When CaAu2Si2 (I4/mmm) is calculated with GGA-PBEsol, the energy of formation is -0.55 eV/atom.

We ran r2SCAN+rVV10 on Ca6SSe3Te2 (C2/m) (remark: doubtful: it includes the strain energy of another functional's geometry) and found that its energy of formation is -2.20 eV/atom.

When Sn2GePb7 (R3m) is calculated with HSE (remark: doubtful: it includes the strain energy of another functional's geometry), the energy of formation is 0.23 eV/atom.

When LiBaAs (P-6m2) is calculated with LDA, the energy of formation is -0.98 eV/atom.

We ran LDA on Sc2Nb2O7 (C2/m) (remark: doubtful: it includes the strain energy of another functional's geometry) and found that its energy of formation is -3.26 eV/atom.

We ran LDA on Hf2SnS6 (C2/m) and found that its energy of formation is -1.43 eV/atom.

When Pb3CdSnTe5 (R3m) is calculated with HSE (remark: doubtful: it includes the strain energy of another functional's geometry), the energy of formation is -0.40 eV/atom.

When ZnIn2Se4 (R3m) is calculated with r2SCAN+D3(BJ), the energy of formation is -0.68 eV/atom.

We ran LDA on HgZn2Se3 (C2) and found that its energy of formation is -0.39 eV/atom.

We ran optB88-vdW on Ti6Hf2NbIn3 (Cmmm) (remark: doubtful: it includes the strain energy of another functional's geometry) and found that its energy of formation is -0.10 eV/atom.

When SrNbNO2 (I4cm) is calculated with r²SCAN, the energy of formation is -2.54 eV/atom.

We ran AM05 on GaIn4As5 (Cm) (remark: doubtful: it includes the strain energy of another functional's geometry) and found that its energy of formation is -0.23 eV/atom.